Ag(001)/GaN(11−20) interface; r2SCAN+rVV10 (remark: this method failed its lab check); work of separation (WoS): 1.20 J m⁻²; adhesion work (no more than twice the surface energy of the metal): 1.20 J m⁻²; wetting angle: 94 deg
Y<sub>5</sub>Ge<sub>3</sub>(0001) on top of InSe(0001) (P6<sub>3</sub>/mmc); r2SCAN+rVV10 (remark: this method failed a lab check: work of separation); work of interfacial separation: 2.29 J m⁻²
AlGaN<sub>2</sub>(000-1)/Ti<sub>5</sub>Si<sub>3</sub> interface; r2SCAN with HSE06 band edges (remark: this method failed its lab check); φ<sub>Bn</sub>: 1.45 eV; φ<sub>Bp</sub>: 2.74 eV
PtAl(100) on top of Pd<sub>7</sub>Se<sub>2</sub>(10-1); r2SCAN+rVV10; work of interfacial separation: 2.86 J m⁻²; shortest nearest-neighbor distance across the interface: 2.43 angstrom; ΔΦ (PtAl relative to Pd<sub>7</sub>Se<sub>2</sub>): -0.49 eV
Mg<sub>3</sub>W gate electrode on amorphous HfO<sub>2</sub>; r2SCAN meta-GGA (remark: a learned potential made the glass; this method failed a lab check: effective work function on HfO₂); effective gate work function φ<sub>m</sub>,eff: 3.292 eV
Cu<sub>2</sub>ZnGeSe<sub>4</sub>(103) on top of FeAs<sub>2</sub>(010); r2SCAN+rVV10; work of interfacial separation: 0.90 J m⁻²; shortest nearest-neighbor distance across the interface: 2.34 angstrom; interface dipole potential step ΔV: -0.13 eV
6H-SiC(0001)/YRh interface; r2SCAN with HSE06 band edges (remark: this method failed its lab check); φ<sub>Bn</sub>: 0.98 eV; φ<sub>Bp</sub>: 1.93 eV
AlN(0001)/V<sub>2</sub>C interface; r2SCAN with HSE06 band edges (remark: this method failed its lab check); φ<sub>Bn</sub>: 2.67 eV; φ<sub>Bp</sub>: 2.94 eV
interface of BiScO<sub>3</sub> with Y<sub>0.5</sub>La<sub>0.5</sub>LuO<sub>3</sub>, (001) orientation, at the in-plane lattice constant of BiScO<sub>3</sub>; a dielectric-dependent hybrid with spin–orbit coupling (remark: this method failed a lab check: barrier for electrons); CBO (Y0.5La0.5LuO3 relative to BiScO3): 2.552 eV
MgWO<sub>4</sub>(010) on top of Sr<sub>2</sub>Si(100); r2SCAN+rVV10; work of interfacial separation: 0.91 J m⁻²; shortest nearest-neighbor distance across the interface: 2.45 angstrom; interface dipole potential step ΔV: 1.27 eV
interface of KNb0.25Ta0.75O3 with LaIn0.75Al0.25O3, (001) orientation, at the in-plane lattice constant of LaIn0.75Al0.25O3; a dielectric-dependent hybrid with spin–orbit coupling (remark: this method failed a lab check: barrier for electrons); CBO (LaIn0.75Al0.25O3 relative to KNb0.25Ta0.75O3): 1.932 eV
H-terminated diamond(110)/Be<sub>5</sub>Au interface; r2SCAN with HSE06 band edges (remark: this method failed its lab check); φ<sub>Bn</sub>: 4.98 eV; φ<sub>Bp</sub>: 0.32 eV
BiBrTe on ZrNBr; r2SCAN+rVV10; binding energy E<sub>b</sub>: 11.95 meV/Å^2; interlayer spacing: 3.666 angstrom; potential step due to the interface dipole: 0.052 eV
4H-SiC(0001)/ReO<sub>3</sub> interface; r2SCAN meta-GGA; interface energy: -3.41 J m⁻²
ZnO(11-20) on top of AgAlTe<sub>2</sub>(101); r2SCAN+rVV10; work of interfacial separation: 1.05 J m⁻²; shortest nearest-neighbor distance across the interface: 1.76 angstrom; interface dipole potential step ΔV: -0.33 eV
crystalline Mo<sub>3</sub>Ni gate electrode on amorphous Al<sub>2</sub>O<sub>3</sub>, with 2 interfacial O atoms per nm²; r2SCAN meta-GGA (remark: a learned potential made the glass; this method failed its lab check); effective gate work function φ<sub>m</sub>,eff: 4.191 eV